DFT results

Within HSE06-D3(BJ)//r2SCAN+rVV10 with a ωB97M-V cluster correction, the etch step (*O)2Si(CH3)2 + HF(g) + H2O(g) → (*O)2SiF(CH3) + CH4(g) + H2O(g) (HF replacing CH3, with H2O as the proton's relay) on non-crystalline SiO2 carrying 4.1 Si-CH3 moieties per nm² (Si site with initial bond lengths Si-O 1.64, 1.65 Å and Si-C 1.84, 1.85 Å, breaking the 1.85 Å bond, 1.45 nm² cell) (remark: r2SCAN+rVV10 missed its lab check on barriers; may include the release of crowding strain; one patch of a glass that a learned potential made; one site of one small amorphous model) is found to have an energy barrier from the adsorbed reactants to the transition state of 2.19 eV, a relative TS energy (separated reactants = 0) of 1.28 eV and a reverse barrier from the adsorbed products of 3.34 eV.